transition-state theory on ωB97M(2)//PBE0-D3(BJ) run on gas-phase reaction Zn(iBu)Cl → ZnHCl + Me2C=CH2 (remark: not checked against measurements) finished: log10 of the high-pressure rate constant in s⁻¹ (200 °C) = -9.2, log10 of the high-pressure rate constant in s⁻¹ (300 °C) = -5.3, log10 of the high-pressure rate constant in s⁻¹ (400 °C) = -2.5
LAK on r2SCAN geometries run on amorphous 5:1:6 indium-gallium-zinc oxide, Zn atom (bonded to 5 O; 3.89 Å from the defect) at an O vacancy holding one H (charge +1; as H on metal; the missing O was bonded to 1 In, 1 Ga and 1 Zn; nearest metals Ga at 1.8 Å, In at 2.0 Å, Zn at 2.8 Å, In at 3.4 Å and Zn at 3.7 Å) (remark: such values missed their lab check; a learned potential made the glass) finished: quadrupole coupling C_Q of ⁶⁷Zn = -13.3 MHz
transition-state theory on r2SCAN+rVV10 run on clean (110) facet of W, reaction HfCp2Cl2 → Hf(C5H5)2Cl* + Cl* (HfCp2Cl2 = dichlorobis(cyclopentadienyl)hafnium) at a full inhibitor layer of acetylacetone (enol) (bound by Hacac → C5H7O2* + ½ H2; 2.7 per nm²), 1.48 nm² supercell, gas pressure 10 Pa (remark: not checked against measurements; a product has no bond to the surface, and might desorb; other bonds change too; the inhibitors move aside, over an unknown barrier; the product can fall back, so it assumes a further step that takes 1 s; with estimated vibrations) finished: log10 of the net rate per site in s⁻¹, ignoring competing reactions (150 °C) = -12.5, log10 of the net rate per site in s⁻¹, ignoring competing reactions (250 °C) = -13.0, log10 of the net rate per site in s⁻¹, ignoring competing reactions (350 °C) = -13.3
rev-vdW-DF2 run on N on S's site in free-standing monolayer MoS2 (2H) under 4% biaxial tension (remark: not checked against measurements) finished: formation energy when neutral (from N2 gas and α-S) = 2.04 eV
r2SCAN+rVV10 run on single adsorbed copper atom on the uncovered (100) facet of c-TaN in its distorted geometry (remark: this method missed its lab check on metal adatoms; the slab's magnetism may be an artefact; a soft, vacancy-free slab, unlike the real crystal) finished: adsorption energy from the free atom (negative if bound) = -2.456 eV
ωB97X-D3(BJ) run on gaseous (SiH3)2O⁺, doublet, cation of: disiloxane finished: highest Hirshfeld spin population on one lone H on the central Si = 0.25, Hirshfeld spin population on the siloxo ligand = 0.59
RPBE ΔSCF on r2SCAN+rVV10 geometries run on ruthenium (0001) bearing a complete H adlayer in the fcc positions, N atom (bonded to H, and to 3 Ru of the surface) of intact adsorbed NH, adsorption density 0.99 nm⁻² (remark: not checked against measurements; at best metastable, as a reacted form is lower; a bond of the surface opens) finished: core-level N 1s binding-energy shift (relative to N bonded to 3 H in gaseous NH3, after adding the adsorbate-free surface's work function) = -3.15 eV
PBE0-D3(BJ) on r2SCAN+rVV10 geometries run on P2O5-SiO2 glass with an atomic ratio Si:P of 8:1 (model composition Si32P4O74), reaction Si-O + HBr → Si-Br + H-O of one molecule with one Si-O bond, representative scissile bond of 1.61 Å, attacked Si center 4-fold coordinated by O, departing O 2-fold by Si with a bond angle of 158° (remark: the glass is a bond-switching model) finished: theoretical gap of the cell at Γ (before the molecule comes) = 7.79 eV, theoretical gap of the cell at Γ (with the molecule beside it, before it reacts) = 7.23 eV, theoretical gap of the cell at Γ (at the transition state) = 6.44 eV, theoretical gap of the cell at Γ (in the product) = 7.37 eV
B2GP-PLYP-D3(BJ)//ωB97X-D3(BJ) run on the gas-phase ion-pair formation e⁻ + SiClI3 → SiClI2⁺ + I⁻ + e⁻ (remark: not checked against measurements) finished: thermochemical threshold energy at 0 K = 7.32 eV
r2SCAN meta-GGA run on baddeleyite-type HfO2, Si_Hf–N_i pair, charge +1, C1 symmetry, local vibrational mode: the 3rd highest of 4, mainly a stretch of O-Si (remark: its lab check passed, but had no case like this) finished: harmonic wavenumber = 885 cm-1, harmonic wavenumber (¹⁵N in place of ¹⁴N at the defect's N) = 884 cm-1, harmonic wavenumber (³⁰Si in place of ²⁸Si at the defect's Si) = 880 cm-1, harmonic wavenumber (¹⁸O in place of ¹⁶O at an O 1.64 Å from the defect's Si) = 859 cm-1
transition-state theory on rev-vdW-DF2 on r2SCAN+rVV10 geometries run on BPSG (Si28B6P4O75 model, Si:B:P = 14:3:2), one HCl molecule (remark: not checked against measurements; the glass is a bond-switching model; may hold only below about 10^4 Pa; for the intact gas, which may also react with the glass; uncertain by an order of magnitude or more; a real film may be far more permeable; in some cells the gas reacts beyond the saddle, or the top is approximate, as no saddle converged) finished: log10 of the permeability in mol/(m s Pa) (dilute gas, 25 °C, median over 5 cells) = -33.1
r2SCAN ΔSCF on r2SCAN+rVV10 geometries run on OH-terminated α-cristobalite SiO2(101) bearing 4.9 single Si–OH groups per square nanometer, Al atom (bonded to 4 C) of intact adsorbed Al2Me6, adsorption density 0.61 nm⁻² (remark: its lab check passed, but had no case like this; partly dissociated, with a bond stretched by over 18%; its calibration, in a metal, may not carry over) finished: core-level Al 2p3/2 binding energy (from the vacuum level of the adsorbate-free surface, calibrated to one measured line) = 78.11 eV
r2SCAN meta-GGA run on interstitial O at the Σ5 (210)[001] symmetric tilt grain boundary in fcc Cu, coverage of 1 O per 0.14 nm² of grain boundary, loaded in tension perpendicular to the boundary at 0 K without Poisson contraction, 30-site bicrystal supercell with a smallest lateral dimension of 3.6 Å and boundaries separated by 12 Å, strain referenced to the pristine bicrystal's length finished: distance between the Cu-O neighbours that the load stretches most (at 0% strain) = 2.06 Å, radius of the largest void, to the nearest nucleus (at 0% strain) = 1.8 Å
transition-state theory on HSE06-D3(BJ)//r2SCAN+rVV10 run on amorphous TiO2 with 4.1 OH per nm², reaction O-H* + TiCl4 → O-TiCl3* + HCl at a full inhibitor layer of acetic acid (bound by AcOH + OH* → C2H3O2* + H2O; 4.1 per nm²), less one molecule per cell,, 1.46 nm² cell, gas at 10 Pa (remark: not checked against measurements; one patch of a glass that a learned potential made; with estimated vibrations) finished: log10 of the net rate per site in s⁻¹, ignoring competing reactions (150 °C) = 4.3, log10 of the net rate per site in s⁻¹, ignoring competing reactions (250 °C) = 4.2, log10 of the net rate per site in s⁻¹, ignoring competing reactions (350 °C) = 4.1
HSE06 ΔSCF on r2SCAN+rVV10 geometries run on (NH2 + H)/Si(100)-(2×1) (one pair per dimer, all NH2 on one side of the row), surface N atom (bonded to 2 H and Si, and to In of the adsorbate; donating an H bond to N; 0.1 Å below the adsorbate-free surface's top heavy atom) beside intact adsorbed InMe3, adsorption density 0.85 nm⁻² (remark: its lab check passed, but had no case like this) finished: core-level N 1s binding energy (from the vacuum level of the adsorbate-free surface, calibrated to one measured line) = 402.84 eV
HSE06 on r2SCAN geometries run on a-InGaZnO4 (low density, 5.53 g/cc), O atom (bonded to 1 In and 3 Zn; 2.49 Å from the defect) at interstitial H (charge -1; as H on metal; nearest metals Zn at 1.6 Å, Zn at 1.7 Å, In at 2.3 Å, Ga at 3.3 Å and Zn at 3.5 Å) (remark: such values missed their lab check; a learned potential made the glass; usually not the lowest form at this charge) finished: quadrupole coupling C_Q of ¹⁷O = -3.15 MHz